Formula; Space group; Functional; Electronic density of states near the Fermi level (within about 0.2 eV) [states/eV per atom]; Spin polarization near E_F [%]; Largest atomic spin magnetic moment [Bohr magnetons]
Fe5Ga2Si; I4/mmm, tetragonal; TM; 0.582; 68.04; 2.093